When Ga8CoRh2Y3 in Immm is calculated with PBE, the volume is 18.1 Å³ per atom.
We ran r2SCAN on titanium monosilicide (TiSi) in Cmmm (+1.6% biaxial strain parallel to (010), zero out-of-plane strain) and found that its density of states within about 0.2 eV of the Fermi level is 0.519 states/eV per atom, its energy relative to the unstrained cell is 7.759 meV/atom and its mean in-plane stress, positive in tension is 5.327 GPa.
We ran GW (G0W0@PBE) on Zn2STe in P3m1 and found that its calculated smallest direct gap is 1.117 eV.
When spinel magnesium chromite (fixed MgTi2O4 cell) is calculated with PBE+U, the net magnetic moment is 0.86 μB per atom.